Calculated properties

monoclinic YErSm₂P₄ (P2/m), neutral Sm vacancy (V_{Sm}), samarium-rich environment, lattice site 1f at (x, y, z) = (0, 0.5, 0.5) | r2SCAN meta-GGA | formation energy before relaxation: 7.75 eV
BaB6 (Pm-3m), neutral Ba vacancy, Ba-rich | r2SCAN meta-GGA | formation energy before relaxation: 6.27 eV | ΔM_tot: 0.0 μ_B
tetragonal IrRhScSi₂ (I-4m2), neutral Ir vacancy (V_{Ir}), under iridium-rich conditions | r2SCAN meta-GGA | formation energy before relaxation: 2.95 eV | ΔM_tot: 0.0 μ_B
skutterudite Pt₄SrGe₁₂, neutral Ge vacancy (V_{Ge}), under germanium-rich conditions | r2SCAN meta-GGA | formation energy before relaxation: 1.70 eV | ΔM_tot: 0.0 μ_B
orthorhombic Ca₃AsN (Pnma), neutral As vacancy (V_{As}), under arsenic-rich conditions | r2SCAN meta-GGA | formation energy before relaxation: 5.03 eV
mcbirneyite (V₂Cu₃O₈), neutral vanadium vacancy (Vac_{V}), under vanadium-rich conditions | r2SCAN meta-GGA | formation energy before relaxation: 15.12 eV | ΔM_tot: 1 μ_B
UNi2As2 (P4/nmm), neutral U vacancy, U-rich | r2SCAN meta-GGA | formation energy before relaxation: 3.15 eV | ΔM_tot: 2.2 μ_B
orthorhombic NiLaC₂ (Amm2), neutral Ni vacancy (V_{Ni}), under nickel-rich conditions | r2SCAN meta-GGA | formation energy before relaxation: 2.10 eV | ΔM_tot: 0.0 μ_B
orthorhombic Zn₁₆Nb (Cmcm), neutral Nb vacancy (V_{Nb}), under niobium-rich conditions | r2SCAN meta-GGA | formation energy before relaxation: 2.25 eV | ΔM_tot: 0.0 μ_B
tetragonal VTiN₂ (P4/mmm), neutral Ti vacancy (Vac_{Ti}), under titanium-rich conditions | r2SCAN meta-GGA | formation energy before relaxation: 4.74 eV | ΔM_tot: 0.0 μ_B
tetragonal Ga₂SiTe (I-42d), neutral Ga vacancy (V_{Ga}), under gallium-rich conditions | r2SCAN+rVV10 | formation energy before relaxation: 3.00 eV
cubic Ta₃TiC₄ (Pm-3m), neutral Ta vacancy (V_{Ta}), under tantalum-rich conditions | r2SCAN meta-GGA | formation energy before relaxation: 5.64 eV | ΔM_tot: 0.0 μ_B
tetragonal Cr₂Sc₂Ba₃As₂O₅ (I4/mmm), neutral Ba vacancy (V_{Ba}), under Ba-rich growth conditions, 2a site at x = 0, y = 0, z = 0 | r2SCAN meta-GGA | formation energy before relaxation: 7.24 eV | ΔM_tot: 0.0 μ_B
tetragonal GaO (P4₁2₁2), neutral Ga vacancy (V_{Ga}), under gallium-rich conditions | r2SCAN meta-GGA | formation energy before relaxation: 7.65 eV | ΔM_tot: 1 μ_B
SrNi2P2 (I4/mmm), neutral P vacancy, P-rich | r2SCAN meta-GGA | formation energy before relaxation: 2.47 eV | ΔM_tot: 0.0 μ_B
orthorhombic Zn₅Rh₈B₄ (Cmmm), neutral B vacancy (V_{B}), under boron-rich conditions | r2SCAN meta-GGA | formation energy before relaxation: 1.20 eV | ΔM_tot: 0.0 μ_B
monoclinic Sm₂SCl₄ (C2/c), neutral S vacancy (V_{S}), under sulfur-rich conditions | r2SCAN meta-GGA | formation energy before relaxation: 4.76 eV | net magnetic moment change without the 4f contribution: 0.0 μ_B
monoclinic NdPO₄ (P2₁/c), neutral Nd vacancy (V_{Nd}), under neodymium-rich conditions | r2SCAN meta-GGA | formation energy before relaxation: 17.28 eV | net magnetic moment change without the 4f contribution: 3 μ_B
α″-Fe₈N, neutral Fe vacancy (V_{Fe}), 8h site at (0.24, 0.24, 0), Fe-rich conditions | r2SCAN meta-GGA | formation energy before relaxation: 2.19 eV | ΔM_tot: -2.1 μ_B
In2AsSe (R-3m), neutral Se vacancy, Se-rich | r2SCAN meta-GGA | formation energy before relaxation: 2.81 eV
B13C2 (R-3m), neutral B vacancy, site 3a at 0 0 0, B-rich | r2SCAN meta-GGA | formation energy before relaxation: 1.47 eV
Cu3Ga3Te4Se2 (C2), neutral Te vacancy, site 4c at 0.08 0.75 0.09, Te-rich | r2SCAN+rVV10 | formation energy before relaxation: 3.69 eV | ΔM_tot: 0.0 μ_B
hexagonal NiWP₂ (P6₃/mmc), neutral W vacancy (V_{W}), under tungsten-rich conditions | r2SCAN meta-GGA | formation energy before relaxation: 3.15 eV | ΔM_tot: 0.0 μ_B
monoclinic In₂BaO₄ (P2₁/c), neutral In vacancy (V_{In}), 4e site (0.44, 0.25, 0.45), under In-rich conditions | r2SCAN meta-GGA | formation energy before relaxation: 9.25 eV | ΔM_tot: 1 μ_B
lacunar spinel Nb₄GaS₈, neutral S vacancy (V_{S}), 16e site (0.13, 0.13, 0.13), under S-rich conditions | r2SCAN meta-GGA | formation energy before relaxation: 3.96 eV
tetragonal AlCd₂AgSe₄ (I-42m), neutral Al vacancy (V_{Al}), under aluminum-rich conditions | r2SCAN+rVV10 | formation energy before relaxation: 5.70 eV | ΔM_tot: 1 μ_B
six-layer hexagonal RuBaO₃, neutral O vacancy (V_{O}), 6h site at (0.51, 0.03, 0.25), O-rich conditions | r2SCAN meta-GGA | formation energy before relaxation: 3.77 eV | ΔM_tot: 0.0 μ_B
SrCaPdO3 (C2/m), neutral Ca vacancy, Ca-rich | r2SCAN meta-GGA | formation energy before relaxation: 8.76 eV | ΔM_tot: 0.1 μ_B
WCo3 (P-6m2), neutral W vacancy, W-rich | r2SCAN meta-GGA | formation energy before relaxation: 1.00 eV | ΔM_tot: 0.0 μ_B
YGe2 (Cmmm), neutral Y vacancy, site 4i at 0 0.43 0, Y-rich | r2SCAN meta-GGA | formation energy before relaxation: 4.55 eV
trigonal ScAgP₂S₆ (P-31c), neutral Ag vacancy (V_{Ag}), under silver-rich conditions | r2SCAN+rVV10 | formation energy before relaxation: 1.33 eV | ΔM_tot: 0.9 μ_B
Ba3ZnSb2O9 (P63/mmc), neutral Zn vacancy, Zn-rich | r2SCAN meta-GGA | formation energy before relaxation: 7.78 eV